compound, space group, functional, D(E) averaged from about 0.2 eV below to about 0.2 eV above EF [states/eV per atom]
InHfSb, P4/nmm, r2SCAN+SOC, 0.298